crystal	space group	theory	interband ε2 (0.5 eV)	interband ε2 (0.75 eV)	interband ε2 (1 eV)	interband ε2 (1.25 eV)	interband ε2 (1.5 eV)	interband ε2 (2 eV)
Sn3InNb10Ta2	Pmmm	r2SCAN meta-GGA	87	51	32	32	30	25